additional C atom in a-WSi2, in one cell, at the most stable site, with nearby atoms Si 1.87, Si 1.93, Si 1.98, Si 1.99, Si 1.99 Å away, without zero-point energy | RPBE on rescaled r²SCAN geometries (remark: not checked against measurements; a learned potential made the glass) | solution energy at the most stable site (per atom, from diamond) 0.69 eV
gaseous Mo(MeCp), name: (methylcyclopentadienyl)molybdenum | ωB97X-D3(BJ) | zero-point energy 3.018 eV
amorphous SiO2 of low density, one NH3 molecule, at one cell's bottleneck, in a ring of 9 Si and 9 O atoms, centred 2.8 Å from the nearest atom of the undisturbed glass, closest contact H to O 2.33 Å, at the transition state | r²SCAN+rVV10 (remark: the glass is a bond-switching model; one of the path's saddles is unconfirmed, so the barrier may be too low; a lower path may be missing; the top is approximate, as no saddle converged) | Bader charge of the molecule 0.00 e | longest bond length in the molecule 1.019 Å | largest displacement of an atom of the glass 0.14 Å | strain energy of the glass 0.04 eV
the reaction SiH2F2* → SiH2F* + F* on Mo/Si-terminated tetragonal MoSi2(110) | RPBE//rev-vdW-DF2 (remark: not checked against measurements) | reaction energy (each species adsorbed separately) 0.38 eV
near-interfacial (V_O + NH) defect in a-SiO2/a-InGaZnO4 heterostructure model 2, 1.3 Å into the a-InGaZnO4 from interface 2 | HSE (remark: one site in one model; its depth differs with its charge) | net spin moment (charge state +2) 0.00 μB
fluorinated α-Al2O3(0001), with 15.3 bridging F per nm², after replacing 2.9 O per nm² by 2 F each, 1.37 nm² cell | HSE06//r²SCAN+rVV10 (remark: a rebuilt layer, which a real surface needn't reach) | highest occupied level of the slab (relative to vacuum) -10.68 eV | lowest unoccupied level of the slab (relative to vacuum) -2.59 eV
ZrO2:Ba (Pca2₁, 3.12% cation-site substitution, 1.56% of O sites vacant for charge balance), film orientation (111), biaxial strain 0%, one Zr31BaO63 SQS, switching path: uniform, via Pbcm, oxygen through the cation planes | r²SCAN (remark: not checked against measurements) | switching barrier 136.9 meV per formula unit | energy of the reversed state relative to the start, with the dopants left in place -0.1 meV per formula unit | spontaneous polarization (half the charge switched along c) 64.8 μC/cm²
MgO in Fm-3m, S on O's site, net spin 0 μB at charge +4 and 1 μB at charge +3 | r²SCAN (remark: one charge is never the lowest (negative U); the spin is unsure; an unsure charge correction; one charge would lose its carrier to a band) | mass-weighted displacement ΔQ between the charge states (+4/+3) 9.51 amu^½ Å | largest displacement of an atom between the charge states (+4/+3) 1.23 Å
Nb/N co-doped HfO2 (antipolar o-phase, Pbca, 12.5% Nb on cation sites, 6.25% N on anion sites), fully relaxed Hf28Nb4O60N4 supercell, one special quasi-random structure | r²SCAN (remark: not checked against measurements) | energy relative to the polar Pca21 phase -2.9 meV per formula unit
aqueous conversion of [Ta(O2)2(OH)(H2O)3] (distorted dodecahedral, singlet, ligand bound by 4 O) to [Ta(O2)2(OH)(H2O)2] (pentagonal bipyramidal, singlet, ligand bound by 4 O), balanced by liquid water; ligand, in any protonation state: peroxide | r²SCAN-D4/SMD//B3LYP-D4 with no outer waters (remark: not checked against measurements) | standard Gibbs energy change at 25 °C -0.6 kJ/mol
surface-bound SiCl2CH3 on (210)-oriented HfSi (silicon termination, axial lengths b < c < a) | RPBE//rev-vdW-DF2 (remark: the same calculation in rev-vdW-DF2 missed its lab check) | formation energy (against CH4(g), SiH4(g), HCl(g) and H2(g)) -1.85 eV
molybdenite (molybdenum disulfide) in No. 194, O-Cl pair (O_S–Cl_S), 2H polytype, at the measured lattice, charge +1, atom: Cl with 3 Mo at 2.48 Å, 1 O at 2.74 Å and 6 S at 3.18 Å, part of the defect | HSE06 ΔSCF on r²SCAN geometries (remark: such values missed their lab check, which had only other elements) | core-level Cl 2p binding-energy shift (relative to Cl on S's site at charge +1) -0.13 eV
MoOI on Mo(111) | detailed balance with unit sticking on r²SCAN+rVV10//rev-vdW-DF2 (remark: the same calculation in rev-vdW-DF2 missed its lab check on binding energies) | log10 of the desorption rate constant in s⁻¹ (200 °C) -59.8 | log10 of the desorption rate constant in s⁻¹ (300 °C) -46.1 | log10 of the desorption rate constant in s⁻¹ (400 °C) -36.6
cubic boron nitride, interstitial Mo (Mo_i) | G₀W₀@r²SCAN + r²SCAN relaxation energies (remark: a lower state may be missing; not converged with the cell's size; less sure for a partly filled d or f shell; the host's gap may be too narrow; not checked against measurements) | transition level above valence band (+1/0) 2.67 eV
organosilicate glass (SiCOH) with CH2 as a quarter of its bridges (modelled as Si32C16O48H32), one Ar atom, at one cell's bottleneck, centred 1.65 Å from the nearest atom of the undisturbed glass, closest contact Ar to H 2.33 Å | r²SCAN on r²SCAN+rVV10 geometries (remark: not checked against measurements; the glass is a bond-switching model) | barrier to permeation (highest point of the easiest path through the glass, relative to the free gas) 0.51 eV | barrier to diffusion (highest point of the easiest path through the glass, relative to the lowest site) 0.59 eV
disilicon dinitride oxide in No. 36, Fe substitutional on Si (Fe_Si) | HSE (remark: this method missed its lab check) | highest stable charge 1 e | lowest stable charge -2 e
a-In-Zn-O (cation ratio In:Zn = 1:2), O atom (bonded to 3 In and 1 Zn; to 2 In and 2 Zn without the defect; 3.84 Å from the defect) at an O vacancy holding one H (charge +1; as H on metal; the missing O was bonded to 1 In and 3 Zn; nearest metals Zn at 1.6 Å, Zn at 2.3 Å, In at 2.3 Å, Zn at 2.9 Å and Zn at 3.6 Å) | HSE06 on r²SCAN geometries (remark: such values missed their lab check; a learned potential made the glass; includes a lasting rearrangement of the glass) | quadrupole coupling C_Q of ¹⁷O 2.24 MHz
interstitial F in amorphous InGaZnO4 of low density (5.24 g/cm³), at a site where it rests at charge -1 as a fluoride ion, with F bonded to Zn at 2.04 Å, In at 2.20 Å, Fermi level at the conduction band minimum, against ½F2 | HISS (remark: a learned potential made the glass; not checked against measurements; one site in one model) | formation energy (charge -1) -3.74 eV
H-terminated Si(110) except at the reaction site, reaction SiHCl3(g) → SiCl3* + H* (dissociative adsorption) at two bonded surface atoms (bare Si and bare Si), 1.25 nm² surface cell | transition-state theory on HSE06-D3(BJ)//r²SCAN+rVV10 with a CCSD(T) cluster correction (remark: r2SCAN+rVV10 missed its lab check on barriers) | log10 of the rate of crossing the barrier in s⁻¹ (from the gas at 1 Torr, per free site, 400 °C) -1.5 | log10 of the rate of crossing the barrier in s⁻¹ (from the gas at 1 Torr, per free site, 600 °C) -0.9 | log10 of the rate of crossing the barrier in s⁻¹ (from the gas at 1 Torr, per free site, 800 °C) -0.4 | log10 of the rate of crossing the barrier in s⁻¹ (from the gas at 1 Torr, per free site, 1000 °C) -0.1 | log10 of the rate constant of crossing the barrier in s⁻¹ (from the adsorbed state, 400 °C) 6.4 | log10 of the rate constant of crossing the barrier in s⁻¹ (from the adsorbed state, 600 °C) 7.6
amorphous Si3N4 with 4.3 NH2 and 4.3 NH per nm², reaction N-H* + Hf(NMe2)4 → N-Hf(NMe2)3* + HNMe2 (Hf(NMe2)4 = tetrakis(dimethylamido)hafnium) at a full inhibitor layer of trichloro(propyl)silane (bound by Si(nPr)Cl3 + H* → SiC3H7Cl2* + HCl; 2.6 per nm²), 1.16 nm² cell | optB88-vdW//r²SCAN+rVV10 (remark: not checked against measurements; its edge-sharing tetrahedra may be unusually reactive; one patch of a glass that a learned potential made; the slab has a lower form) | reaction energy (from the separated reactants to the adsorbed products) 0.92 eV
c-[CH(O)CH2CH2CHCHCH]* + O* → c-[CH(O)CH2CHCHCHCH]* + OH* on Rh(111) | harmonic transition-state theory on optB88-vdW//rev-vdW-DF2 (remark: the same calculation in rev-vdW-DF2 missed its lab check on barriers) | log10 of the forward rate constant in s⁻¹ (200 °C, per site at unit coverages) 0.4 | log10 of the forward rate constant in s⁻¹ (300 °C, per site at unit coverages) 2.7 | log10 of the forward rate constant in s⁻¹ (400 °C, per site at unit coverages) 4.2 | log10 of the backward rate constant in s⁻¹ (300 °C, per site at unit coverages) 3.8
monoclinic Ga2O3 (β phase, C2/m) with a substitutional Ge density of 9.5×10²⁰/cm³ (2.5% of the Ga lattice sites), ordered array of neutral impurities, 4 nearest-neighbor O, pure host's r2SCAN lattice, local symmetry Cs, spin-orbit coupling neglected | LAK on r²SCAN geometries (remark: not checked against measurements; another form is close in energy, and other methods may prefer it) | Fermi level above the conduction band edge (undoped host with as many electrons in rigid bands) 1.024 eV | density of states at the Fermi level (undoped host with as many electrons in rigid bands) 1.7e+21 per eV per cm³
a parallel bilayer of PtSe2 on ZrS2 in AbC BcA stacking, sites lettered from the bottom, anions in capitals, strained to a common lattice | rev-vdW-DF2 (remark: not checked against measurements) | valence band maximum relative to the vacuum above -5.804 eV | conduction band minimum relative to the vacuum above -5.366 eV
clean AlN(10-10) surface with an adsorbed Pt_4 cluster, most stable flat-lying geometry | r²SCAN+rVV10 | shortest Pt-Pt distance within the cluster 2.52 Å | shortest distance to a surface N atom 2.01 Å | net Bader charge on the cluster -1.28 e | net Hirshfeld spin moment on the cluster 0.0 μB | adhesion energy against the free cluster frozen in this shape (positive if bound) 9.61 eV